{"compound": "Ti5Re4Ga", "space_group": "P4/mmm", "method": "r2SCAN meta-GGA", "real part of the dielectric function at 633 nm": 8.9, "optical dielectric constant (imaginary part, 633 nm)": 23}
{"compound": "Pd₄InAl₃", "space_group": "R3̄m", "method": "r2SCAN meta-GGA", "real part of the dielectric function at 633 nm": -6.7, "optical dielectric constant (imaginary part, 633 nm)": 1.8}
{"compound": "K6Hg2O", "space_group": "Fm-3m", "method": "r2SCAN meta-GGA", "real part of the dielectric function at 633 nm": -3.2, "optical dielectric constant (imaginary part, 633 nm)": 1.5}
{"compound": "Ca3Mg4Ag4", "space_group": "Immm", "method": "r2SCAN meta-GGA", "real part of the dielectric function at 633 nm": -15, "optical dielectric constant (imaginary part, 633 nm)": 6.9}
{"compound": "Ho3Ir2Ge3", "space_group": "Cmcm", "method": "r2SCAN meta-GGA", "real part of the dielectric function at 633 nm": 1.9, "optical dielectric constant (imaginary part, 633 nm)": 15}
{"compound": "YbMg2Sb2", "space_group": "P-3m1", "method": "r2SCAN+rVV10", "real part of the dielectric function at 633 nm": 11, "optical dielectric constant (imaginary part, 633 nm)": 3.1}
{"compound": "Ba₂Pt₄In₃", "space_group": "Cmce", "method": "r2SCAN meta-GGA", "real part of the dielectric function at 633 nm": -2.9, "optical dielectric constant (imaginary part, 633 nm)": 14}
{"compound": "VMo3", "space_group": "Fm-3m", "method": "r2SCAN meta-GGA", "real part of the dielectric function at 633 nm": -1.0, "optical dielectric constant (imaginary part, 633 nm)": 29}
{"compound": "Zr₄Sb₃", "space_group": "I4̄3d", "method": "r2SCAN meta-GGA", "real part of the dielectric function at 633 nm": -0.87, "optical dielectric constant (imaginary part, 633 nm)": 14}
{"compound": "Ca₂Ge₂Bi", "space_group": "Cmmm", "method": "r2SCAN+rVV10", "real part of the dielectric function at 633 nm": 3.9, "optical dielectric constant (imaginary part, 633 nm)": 12}
{"compound": "La₂YAs₃", "space_group": "P3̄m1", "method": "r2SCAN+rVV10", "real part of the dielectric function at 633 nm": 8.5, "optical dielectric constant (imaginary part, 633 nm)": 9.5}
{"compound": "LaTcNiSi₂", "space_group": "I4̄m2", "method": "r2SCAN meta-GGA", "real part of the dielectric function at 633 nm": -2.7, "optical dielectric constant (imaginary part, 633 nm)": 17}
{"compound": "TiV₈W₃", "space_group": "P3m1", "method": "r2SCAN meta-GGA", "real part of the dielectric function at 633 nm": 4.4, "optical dielectric constant (imaginary part, 633 nm)": 36}
{"compound": "ThGa", "space_group": "Pnma", "method": "r2SCAN meta-GGA", "real part of the dielectric function at 633 nm": -0.51, "optical dielectric constant (imaginary part, 633 nm)": 28}
{"compound": "Sc4CO2N", "space_group": "I4/mmm", "method": "r2SCAN meta-GGA", "real part of the dielectric function at 633 nm": 4.1, "optical dielectric constant (imaginary part, 633 nm)": 4.5}
{"compound": "Hf₄O", "space_group": "Cmce", "method": "r2SCAN meta-GGA", "real part of the dielectric function at 633 nm": 6.4, "optical dielectric constant (imaginary part, 633 nm)": 22}